Calculated properties

HSE12s predicts that the (010) facet of Ta2Rh3 intermetallic (space group Fdd2) (9.8 Å thick film) (remark: doubtful: it includes the strain energy of another functional's geometry) has a surface energy γ of 2.9 J/m^2.

HSE06 predicts that the (110) surface of RuIr2NiAl4 (space group P4mm) (8.4 Å film) (remark: doubtful: it includes the strain energy of another functional's geometry) has a surface energy γ of 2.3 J/m^2.